DFT results

* H-precovered Ir(211) (9.1 × 10¹⁴ H cm⁻²): H₂* → 2 H*, 1.09 nm² cell: harmonic transition-state theory on RPBE//rev-vdW-DF2 (remark: a stray imaginary mode, so a lower structure may lie near; the saddle is mainly another motion than the bond's breaking) log10 of the forward rate constant in s⁻¹ (200 °C) 8.4, log10 of the forward rate constant in s⁻¹ (300 °C) 8.8, log10 of the forward rate constant in s⁻¹ (400 °C) 9.1, log10 of the backward rate constant in s⁻¹ (300 °C, per site at unit coverages) 7.4, log10 of the reaction probability per collision from the gas (300 °C, if the layer doesn't block it) -2.9